Computed values

r2SCAN gives Cd4Ge4As7P in R3m, #160 (remark: doubtful: it includes the strain energy of another functional's geometry) an enthalpy of mixing ΔH_mix from the Cm end members CdGeP2 and CdGeAs2 of -10.66 meV atom⁻¹.